formula  system  functional  average Bader charge per Zr atom [e]  average Bader charge per O atom [e]
O-deficient orthorhombic Pca2_1 ZrO₂ with uncompensated vacancies on 1.56% of the O sites  (111) film at +2% biaxial strain, Zr32O63 cell  r2SCAN+rVV10  2.65  -1.35
polar orthorhombic (Pca21) ZrO₂  (001) film at -3% biaxial strain  r2SCAN+rVV10  2.68  -1.34